Computed values

Q: What does non-spin-polarized r2SCAN+rVV10//rev-vdW-DF2 give for the reaction CH3CH2CH* → CH3CH2C* + H* on CsCl-type RuSi(110) (remark: the same calculation in rev-vdW-DF2 missed its lab check; these minima needn't be the lowest)?
A: The activation barrier of the forward step, referenced to the local minimum just before the saddle point is 0.208 eV and the intrinsic reverse barrier from the local minimum adjoining the transition state on the product side is 0.282 eV.

Task: estimate the non-spin-polarized r2SCAN+rVV10//rev-vdW-DF2 in VASP result for the reaction MoH(Cp)* → Mo(Cp)* + H* on β-Mo2N(001) (remark: the same calculation in rev-vdW-DF2 missed its lab check; these minima needn't be the lowest).
Answer: activation barrier of the forward step, referenced to the local minimum just before the saddle point 0.476 eV and intrinsic reverse barrier from the local minimum adjoining the transition state on the product side 0.188 eV

Q: What does non-spin-polarized r2SCAN+rVV10//rev-vdW-DF2 give for the reaction cyclo[CH(SiCl2)CHCHCHCH]* → (Cp)* + SiCl2* on ZrSi2(021) (remark: the same calculation in rev-vdW-DF2 missed its lab check; these minima needn't be the lowest)?
A: The activation barrier of the forward step, referenced to the local minimum just before the saddle point is 0.007 eV and the intrinsic reverse barrier from the local minimum adjoining the transition state on the product side is 0.296 eV.

Task: estimate the non-spin-polarized r2SCAN+rVV10//rev-vdW-DF2 in VASP result for the reaction chain-C6* → 2 CCC* on δ-Ni2Si(100) (chain-C6: a chain of bare carbon atoms) (remark: the same calculation in rev-vdW-DF2 missed its lab check; these minima needn't be the lowest).
Answer: activation barrier of the forward step, referenced to the local minimum just before the saddle point 0.798 eV and intrinsic reverse barrier from the local minimum adjoining the transition state on the product side 0.846 eV

Task: estimate the non-spin-polarized r2SCAN+rVV10//rev-vdW-DF2 result for the reaction CuI* + Al* → AlI* + Cu* on Cu(111) (remark: the same calculation in rev-vdW-DF2 missed its lab check; these minima needn't be the lowest).
Answer: activation barrier of the forward step, referenced to the local minimum just before the saddle point 0.437 eV and intrinsic reverse barrier from the local minimum adjoining the transition state on the product side 0.037 eV

Task: estimate the non-spin-polarized r2SCAN+rVV10//rev-vdW-DF2 result for the reaction Al(Me-amd)I* → AlI* + Me-amd* on θ-CuAl2(001) (Me-amd: N,N'-dimethylacetamidinate) (remark: the same calculation in rev-vdW-DF2 missed its lab check; these minima needn't be the lowest).
Answer: activation barrier of the forward step, referenced to the local minimum just before the saddle point 0.069 eV and intrinsic reverse barrier from the local minimum adjoining the transition state on the product side 0.348 eV

Q: What does non-spin-polarized r2SCAN+rVV10//rev-vdW-DF2 give for the reaction CH3C* → CH3* + C* on MnP-type RhSi(011) (remark: the same calculation in rev-vdW-DF2 missed its lab check; these minima needn't be the lowest)?
A: The activation barrier of the forward step, referenced to the local minimum just before the saddle point is 1.821 eV and the intrinsic reverse barrier from the local minimum adjoining the transition state on the product side is 1.357 eV.

Q: What does non-spin-polarized r2SCAN+rVV10//rev-vdW-DF2 in VASP give for the surface reaction N₂H₄* + F* ⟶ NH₂NH* + HF* on the W(110) slab (remark: the same calculation in rev-vdW-DF2 missed its lab check; these minima needn't be the lowest)?
A: The activation barrier of the forward step, referenced to the local minimum just before the saddle point is 1.096 eV and the intrinsic reverse barrier from the local minimum adjoining the transition state on the product side is 0.712 eV.

Task: estimate the non-spin-polarized r2SCAN+rVV10//rev-vdW-DF2 in VASP result for bond scission in C₂H₅* to give CH₃* and CH₂* on the IrAl(110) facet (remark: the same calculation in rev-vdW-DF2 missed its lab check; these minima needn't be the lowest).
Answer: activation barrier of the forward step, referenced to the local minimum just before the saddle point 1.503 eV and intrinsic reverse barrier from the local minimum adjoining the transition state on the product side 1.100 eV

Q: What does non-spin-polarized r2SCAN+rVV10//rev-vdW-DF2 in VASP give for the reaction CNH* → CN* + H* on NiSi(010) (remark: the same calculation in rev-vdW-DF2 missed its lab check; these minima needn't be the lowest)?
A: The activation barrier of the forward step, referenced to the local minimum just before the saddle point is 0.844 eV and the intrinsic reverse barrier from the local minimum adjoining the transition state on the product side is 1.120 eV.

Task: estimate the non-spin-polarized r2SCAN+rVV10//rev-vdW-DF2 in VASP result for the reaction Mo(OH)Cl3* → MoOCl3* + H* on Mo(110) (remark: the same calculation in rev-vdW-DF2 missed its lab check; these minima needn't be the lowest).
Answer: activation barrier of the forward step, referenced to the local minimum just before the saddle point 0.339 eV and intrinsic reverse barrier from the local minimum adjoining the transition state on the product side 1.823 eV

Task: estimate the non-spin-polarized r2SCAN+rVV10//rev-vdW-DF2 result for the reaction CH* → C* + H* on TaSi2(10-12) (remark: the same calculation in rev-vdW-DF2 missed its lab check; these minima needn't be the lowest).
Answer: activation barrier of the forward step, referenced to the local minimum just before the saddle point 1.385 eV and intrinsic reverse barrier from the local minimum adjoining the transition state on the product side 0.572 eV

Q: What does non-spin-polarized r2SCAN+rVV10//rev-vdW-DF2 in VASP give for the ring opening of adsorbed cyclo[BBB] to adsorbed BBB on Ru(0001) (remark: the same calculation in rev-vdW-DF2 missed its lab check; these minima needn't be the lowest)?
A: The activation barrier of the forward step, referenced to the local minimum just before the saddle point is 0.130 eV and the intrinsic reverse barrier from the local minimum adjoining the transition state on the product side is 0.670 eV.

Q: What does non-spin-polarized r2SCAN+rVV10//rev-vdW-DF2 in VASP give for CHNH(ads) → CH(ads) + NH(ads) on Rh(111) (remark: the same calculation in rev-vdW-DF2 missed its lab check; these minima needn't be the lowest)?
A: The activation barrier of the forward step, referenced to the local minimum just before the saddle point is 0.986 eV and the intrinsic reverse barrier from the local minimum adjoining the transition state on the product side is 0.411 eV.

Task: estimate the non-spin-polarized r2SCAN+rVV10//rev-vdW-DF2 result for the reaction AlHI₂* → AlI₂* + H* on NiAl(110) (remark: the same calculation in rev-vdW-DF2 missed its lab check; these minima needn't be the lowest).
Answer: activation barrier of the forward step, referenced to the local minimum just before the saddle point 0.070 eV and intrinsic reverse barrier from the local minimum adjoining the transition state on the product side 0.154 eV

Q: What does non-spin-polarized r2SCAN+rVV10//rev-vdW-DF2 in VASP give for the reaction HfCpCl2* → HfCpCl* + Cl* on HfN(100) (remark: the same calculation in rev-vdW-DF2 missed its lab check; these minima needn't be the lowest)?
A: The activation barrier of the forward step, referenced to the local minimum just before the saddle point is 0.457 eV and the intrinsic reverse barrier from the local minimum adjoining the transition state on the product side is 0.485 eV.

Q: What does non-spin-polarized r2SCAN+rVV10//rev-vdW-DF2 in VASP give for the reaction CH₃N(CH₃)CH₂CHN(CH₃)CH₃* → CH₃N(CH₃)CH₂CHN(CH₂)CH₃* + H* on NiSi₂(111) (remark: the same calculation in rev-vdW-DF2 missed its lab check; these minima needn't be the lowest)?
A: The activation barrier of the forward step, referenced to the local minimum just before the saddle point is 1.080 eV and the intrinsic reverse barrier from the local minimum adjoining the transition state on the product side is 0.164 eV.

Task: estimate the non-spin-polarized r2SCAN+rVV10//rev-vdW-DF2 result for the reaction TaCl3* → TaCl2* + Cl* on ε-TaN(10-11) (remark: the same calculation in rev-vdW-DF2 missed its lab check; these minima needn't be the lowest).
Answer: activation barrier of the forward step, referenced to the local minimum just before the saddle point 0.100 eV and intrinsic reverse barrier from the local minimum adjoining the transition state on the product side 0.651 eV

Q: What does non-spin-polarized r2SCAN+rVV10//rev-vdW-DF2 give for the elementary step P2* → 2P* on the Ir(211) surface (remark: the same calculation in rev-vdW-DF2 missed its lab check; these minima needn't be the lowest)?
A: The activation barrier of the forward step, referenced to the local minimum just before the saddle point is 0.063 eV and the intrinsic reverse barrier from the local minimum adjoining the transition state on the product side is 0.632 eV.

Task: estimate the non-spin-polarized r2SCAN+rVV10//rev-vdW-DF2 result for the reaction CH3I* → CH3* + I* on C49-TiSi2(021) (remark: the same calculation in rev-vdW-DF2 missed its lab check; these minima needn't be the lowest).
Answer: activation barrier of the forward step, referenced to the local minimum just before the saddle point 0.627 eV and intrinsic reverse barrier from the local minimum adjoining the transition state on the product side 2.460 eV

Task: estimate the non-spin-polarized r2SCAN+rVV10//rev-vdW-DF2 result for the reaction MoBr4* → MoBr3* + Br* on hexagonal MoSi2(10-11) (remark: the same calculation in rev-vdW-DF2 missed its lab check; these minima needn't be the lowest).
Answer: activation barrier of the forward step, referenced to the local minimum just before the saddle point 0.147 eV and intrinsic reverse barrier from the local minimum adjoining the transition state on the product side -0.019 eV

Q: What does non-spin-polarized r2SCAN+rVV10//rev-vdW-DF2 in VASP give for the reaction CH₃CCH* → CH₃CC* + H* on CoSi(100) (remark: the same calculation in rev-vdW-DF2 missed its lab check; these minima needn't be the lowest)?
A: The activation barrier of the forward step, referenced to the local minimum just before the saddle point is 0.569 eV and the intrinsic reverse barrier from the local minimum adjoining the transition state on the product side is 0.112 eV.

Task: estimate the non-spin-polarized r2SCAN+rVV10//rev-vdW-DF2 in VASP result for the reaction WO2I2* → WO2I* + I* on tetragonal WSi2(112) (remark: the same calculation in rev-vdW-DF2 missed its lab check; these minima needn't be the lowest).
Answer: activation barrier of the forward step, referenced to the local minimum just before the saddle point 0.041 eV and intrinsic reverse barrier from the local minimum adjoining the transition state on the product side 0.662 eV

Q: What does non-spin-polarized r2SCAN+rVV10//rev-vdW-DF2 in VASP give for the reaction PO* → O* + P* on NbSi2(10-12) (remark: the same calculation in rev-vdW-DF2 missed its lab check; these minima needn't be the lowest)?
A: The activation barrier of the forward step, referenced to the local minimum just before the saddle point is 0.199 eV and the intrinsic reverse barrier from the local minimum adjoining the transition state on the product side is 1.372 eV.

Q: What does non-spin-polarized r2SCAN+rVV10//rev-vdW-DF2 give for the reaction CH₃CHNCH₃* → CH₃CNCH₃* + H* on RuAl(100) (remark: the same calculation in rev-vdW-DF2 missed its lab check; these minima needn't be the lowest)?
A: The activation barrier of the forward step, referenced to the local minimum just before the saddle point is 0.457 eV and the intrinsic reverse barrier from the local minimum adjoining the transition state on the product side is 0.457 eV.

Task: estimate the non-spin-polarized r2SCAN+rVV10//rev-vdW-DF2 in VASP result for the reaction AlBr₂I* → AlBr₂* + I* on Al₃Ta(110) (remark: the same calculation in rev-vdW-DF2 missed its lab check; these minima needn't be the lowest).
Answer: activation barrier of the forward step, referenced to the local minimum just before the saddle point 0.346 eV and intrinsic reverse barrier from the local minimum adjoining the transition state on the product side 0.155 eV

Task: estimate the non-spin-polarized r2SCAN+rVV10//rev-vdW-DF2 in VASP result for the reaction SiH₂F* → SiHF* + H* on Mo₃Si(110) (remark: the same calculation in rev-vdW-DF2 missed its lab check; these minima needn't be the lowest).
Answer: activation barrier of the forward step, referenced to the local minimum just before the saddle point 0.123 eV and intrinsic reverse barrier from the local minimum adjoining the transition state on the product side 0.038 eV

Task: estimate the non-spin-polarized r2SCAN+rVV10//rev-vdW-DF2 in VASP result for the reaction NH2* + O* → NH* + OH* on TiN(100) (remark: the same calculation in rev-vdW-DF2 missed its lab check; these minima needn't be the lowest).
Answer: activation barrier of the forward step, referenced to the local minimum just before the saddle point 0.663 eV and intrinsic reverse barrier from the local minimum adjoining the transition state on the product side 0.109 eV

Task: estimate the non-spin-polarized r2SCAN+rVV10//rev-vdW-DF2 in VASP result for the reaction C₂H₅* → CH₃CH* + H* on IrSi(011) (remark: the same calculation in rev-vdW-DF2 missed its lab check; these minima needn't be the lowest).
Answer: activation barrier of the forward step, referenced to the local minimum just before the saddle point 0.981 eV and intrinsic reverse barrier from the local minimum adjoining the transition state on the product side 0.158 eV

Task: estimate the non-spin-polarized r2SCAN+rVV10//rev-vdW-DF2 result for the reaction SiH₂F₂* → SiHF₂* + H* on PtSi(011) (remark: the same calculation in rev-vdW-DF2 missed its lab check; these minima needn't be the lowest).
Answer: activation barrier of the forward step, referenced to the local minimum just before the saddle point 0.215 eV and intrinsic reverse barrier from the local minimum adjoining the transition state on the product side 1.813 eV

Q: What does non-spin-polarized r2SCAN+rVV10//rev-vdW-DF2 give for the reaction Ti(cyclo[CCHCHCHCH])Cl3* → TiCl3* + cyclo[CCHCHCHCH]* on Al3Ti(110) (remark: the same calculation in rev-vdW-DF2 missed its lab check; these minima needn't be the lowest)?
A: The activation barrier of the forward step, referenced to the local minimum just before the saddle point is 0.702 eV and the intrinsic reverse barrier from the local minimum adjoining the transition state on the product side is 0.018 eV.

Q: What does non-spin-polarized r2SCAN+rVV10//rev-vdW-DF2 in VASP give for bond scission in CH₂CCH* to give CH₂C* and CH* on the RhAl(110) facet (remark: the same calculation in rev-vdW-DF2 missed its lab check; these minima needn't be the lowest)?
A: The activation barrier of the forward step, referenced to the local minimum just before the saddle point is 1.130 eV and the intrinsic reverse barrier from the local minimum adjoining the transition state on the product side is 0.333 eV.